[r2SCAN+rVV10] β-Si3N4(0001) with 6.0 F and 6.0 NH per nm², ligand transfer F* + AlCl(CH3)2 → Cl* + AlF(CH3)2, which hands Cl to a top Si atom (originally bonded to 3 N and 1 F), 1.50 nm² cell: d_Cl-Si (new bond, product) = 2.07 Å